DFT results

* Ti2NiSn in Ama2, (100) surface, 9.1 Å film: DFT (PBE) work function Φ 4.15 eV
* 6R-calcium disilicide, (11-20) surface plane, 3.9 Å thick film: DFT (PBEsol) work function Φ 3.64 eV
* ZrNbBSi in R3m, (11-20) surface, 5.1 Å film: RPBE work function Φ 3.79 eV
* PdSi2Ti in Pmn21, orthorhombic, (1 0 0) surface plane, 3.9 Å thick film: DFT (PBE) work function Φ 4.46 eV
* NiCuAl3 in P3m1, (11-20) surface, 6.1 Å film: DFT (PBEsol) work function Φ 4.65 eV
* MnP-type nickel monogermanide, (0 1 0) surface plane, 6.9 Å thick film: DFT (LDA) work function Φ 4.89 eV
* CN2NbTi2 in Imm2, orthorhombic, (0 1 0) surface plane, 4.3 Å thick film: DFT (r2SCAN) work function Φ 2.84 eV
* NbWCN in P3m1, (11-20) surface, 4.4 Å film: DFT (PBE) work function Φ 4.12 eV
* AsP, neutral phosphorus monovacancy (site 2 of 3) in a sheet, 36 atoms per supercell: DFT (PBEsol) (remark: doubtful) work function Φ 4.69 eV
* CoAg2Cu in C2/m, (010) surface, 6.7 Å film: DFT (PBEsol) work function Φ 4.40 eV
* MoPt2-type Pt2V, (0 0 1) surface plane, 12.6 Å thick film: DFT (r2SCAN) work function Φ 5.25 eV
* CHf2N3Zr2 in R3m, rhombohedral, (11-20) surface plane, 4.8 Å thick film: DFT (r2SCAN) work function Φ 3.23 eV
* IrO4W in P-421m, tetragonal, (1 0 0) surface plane, 6.9 Å thick film: DFT (PBE) work function Φ 5.14 eV
* GaLi2Rh in F-43m, cubic, (1 1 0) surface plane, 4.2 Å thick film: DFT (r2SCAN) work function Φ 3.42 eV
* TiGeSb in P4/nmm, (100) surface, 3.7 Å film: DFT (PBE) work function Φ 4.45 eV
* CuInNi in P3m1, trigonal, (11-20) surface plane, 6.5 Å thick film: DFT (PBE) work function Φ 4.46 eV
* InNi2Sb in Pmn21, orthorhombic, (1 0 0) surface plane, 3.8 Å thick film: DFT (PBEsol) work function Φ 4.30 eV
* Pt in Fm-3m, (110) surface, 12.6 Å film: DFT (PBE) work function Φ 5.34 eV [experimental value: work function 5.84 eV (single crystal, (110) face, field emission)]
* AsPSi2, germanium-for-arsenic substitution (site 2 of 3) in a sheet, 11.1% Ge doping: revPBE work function Φ 5.38 eV
* Ge2IrNi in Pmn21, orthorhombic, (1 0 0) surface plane, 3.6 Å thick film: revPBE work function Φ 4.47 eV
* AsNiP in Pca21, orthorhombic, (0 1 0) surface plane, 11.1 Å thick film: DFT (LDA) work function Φ 4.77 eV
* HgNi2Si in P4/mmm, tetragonal, (1 1 0) surface plane, 8.1 Å thick film: DFT (PBE) work function Φ 4.60 eV
* WRuO4 in Cmmm, (010) surface, 10.3 Å film: DFT (PBEsol) work function Φ 5.23 eV
* GeSiTi in C2/m, monoclinic, (1 0 0) surface plane, 13.7 Å thick film: DFT (r2SCAN) work function Φ 4.21 eV